Computed values

| Crystal | Symmetry | System | Theory | Remark | Substitution energy E_sub [eV] |
|---|---|---|---|---|---|
| Ba2F5 | Ibam | Se at the F position (site 2 of 3), 1 in 20 | SevenNet-l3i5 (machine-learned potential) | - | -3.18 |
| MgLa2SiO6 | R-3 | Cu at the Mg position, 1 in 7 | MS1 | doubtful: it includes the strain energy of another functional's geometry | 5.50 |
| infinite-layer SrCuO2 | P4/mmm | Ge at the Cu position, 1 in 8 | DFT-r2SCAN | doubtful | -1.20 |
| Ti5Cu | Cmmm | Pt substituting for Cu, 1 in 6 | DFT-r2SCAN | - | -2.18 |
| Hg4SiSe6 | Cc | Ge at the Si position, 1 in 4 | DFT (LDA) | doubtful: it includes the strain energy of another functional's geometry | 0.75 |
| Yb3Cu4Si4 | C2/m | As substituting for Si (6-fold site), 1 in 12 | DFT-r2SCAN | doubtful: two programs disagree under PBEsol | -0.86 |
| MgCd5S2Se4 | R3 | Zn at the Cd position (next to 1 S and 3 Se), 1 in 10 | r2SCAN+D3(BJ)-ATM | - | -0.19 |
| stannite Cu2HgSnTe4 | - | Rh at the Sn position, 1 in 4 | DFT-PBEsol | - | 0.82 |
| HfMoFe4 | F-43m | Ti at the Hf position, 1 in 4 | DFT-PBEsol | - | -0.10 |
| CsNaSe | P4/nmm | Hg substituting for Na, 1 in 8 | DFT-PBEsol | - | 1.76 |
| AgCuCdSnSe4 | I-4 | S at the Se position, 1 in 20 | PET-OMat-S (machine-learned potential) | - | -0.04 |
| NiAs-type CoSb | P63/mmc | Sn substituting for Sb, 1 in 16 | DFT-HSE06 | - | 0.33 |
| In3Ga4PAs6 | Cm | Zn at the Ga position (site 3 of 4), 1 in 12 | WC | doubtful: it includes the strain energy of another functional's geometry | 0.82 |
| CdSn3Te4 | P4/mmm | Cu at the Sn position (site 1 of 2), 1 in 12 | DFT-r2SCAN | doubtful: the cells may differ in a second way, such as a distortion that only some of them made, so their differences needn't come from the stated change | 0.66 |
| TaPtZn2 | P4mm | Mn at the Ta position, 1 in 8 | MACE-MPA-0 (machine-learned potential) | - | 0.50 |
| SrBi2O4 | C2/m | Ca at the Sr position, 1 in 4 | rev-vdW-DF2 | doubtful: it includes the strain energy of another functional's geometry | 0.08 |
| Zr2Rh2Ag | P4/mbm | Nb at the Zr position, 1 in 12 | PET-OMAD-S (machine-learned potential) | - | 1.04 |
| PdPt2Sb2 | R-3m | Si substituting for Sb, 1 in 14 | DFT-HSE06 | - | -0.15 |
| anatase (titanium dioxide) | - | Rh at the Ti position, 1 in 10 | PET-OMat-S (machine-learned potential) | - | 7.89 |
| Mg6ZnGa | Amm2 | Cd at the Ga position, 1 in 8 | BLYP | doubtful: it includes the strain energy of another functional's geometry | -0.12 |
| Ti2ZrMoC4 | R3m | Sc substituting for Zr, 1 in 4 | OFR2 | - | 0.16 |
| V2CdCl6 | C2/m | Nb substituting for V, 1 in 6 | DFT-HSE06 | not the ground state; doubtful: it includes the strain energy of another functional's geometry | 2.28 |
| CdHg4Se3Te2 | C2 | Bi at the Se position (site 1 of 3), 1 in 9 | PET-OMat-S (machine-learned potential) | - | 1.14 |
| In3Al3PAs5 | Pm | Zn substituting for Al (next to 3 As and 1 P), 1 in 6 | DFT-PBEsol | - | 0.98 |
| Mg14MnBi | P-6m2 | Cd substituting for Mg (next to 2 Bi and 10 Mg), 1 in 42 | DFT-r2SCAN | - | -0.06 |
| Mg5Pd4Sn | P4/mmm | In at the Mg position (site 3 of 3), 1 in 20 | SevenNet-l3i5 (machine-learned potential) | - | 0.39 |
| Cd6HgSe7 | R3m | Mg at the Cd position (site 4 of 6), 1 in 18 | PET-OMAD-S (machine-learned potential) | - | -1.28 |
| W2NCl8 | P-1 | F at the Cl position (site 4 of 4), 1 in 24 | PET-MAD-S 1.6 (machine-learned potential) | doubtful: it includes the strain energy of another functional's geometry | -1.73 |
| Ga5Al3As8 | R3m | Si at the Al position (site 2 of 3), 1 in 9 | r2SCAN+rVV10 | - | 2.15 |
| Ag2TcBr6 | - | Zn at the Ag position in a sheet, 1 in 8 | r2SCAN+D3(BJ) | - | -1.56 |
| Ag2Cu | P-3m1 | Pb at the Ag position (site 2 of 3), 1 in 24 | DFT-PBEsol | doubtful | 0.63 |
| VWCr2 | P4/mmm | Ta at the W position, 1 in 8 | DFT-r2SCAN | - | 0.16 |